{"compound": "orthorhombic YPd₂Al₅ intermetallic", "space_group": "No. 71", "method": "r²SCAN", "stiffness matrix element C11 [GPa]": 169, "stiffness matrix element C12 [GPa]": 74.7, "stiffness matrix element C13 [GPa]": 61.7, "stiffness matrix element C22 [GPa]": 172, "stiffness matrix element C23 [GPa]": 92.2, "stiffness matrix element C33 [GPa]": 183}
{"compound": "PuCoAl", "space_group": "Amm2", "method": "r²SCAN", "heat of formation [eV/atom]": -0.29}
{"compound": "WMo3Se4S4", "space_group": "P-6m2", "method": "r2SCAN+rVV10", "electron density-of-states effective mass [m_0]": 2.0, "electron effective density of states (Nc) at 300 K [cm⁻³]": 6.9e+19, "spacing of the two lowest CBs [eV]": 0.00, "hole effective mass m_p* [m_0]": 0.99, "hole density-of-states effective mass [m_0]": 0.99, "valence band effective density of states N_v at 300 K [cm⁻³]": 2.5e+19}
{"compound": "tetragonal calcium nickel palladium arsenide Ca₂Ni₄PdAs₃", "space_group": "No. 115", "method": "r²SCAN", "remark": "metallic, and in good metals electrons carry most of the heat", "bulk-to-shear modulus ratio": 3.32, "compressional wave velocity [km s⁻¹]": 4.94, "transverse acoustic velocity [km s⁻¹]": 2.29, "average sound velocity [km s⁻¹]": 2.58, "Θ_D [K]": 304, "κ_ph,min [W/(m K)]": 0.83}